Q: What does DFT (r2SCAN) give for the (001) surface of Ir2Pt (Cmcm) (9.6 Å film)?
A: The electronic DOS in a window of about ±0.2 eV centered on the Fermi energy is 1.314 states/eV per atom.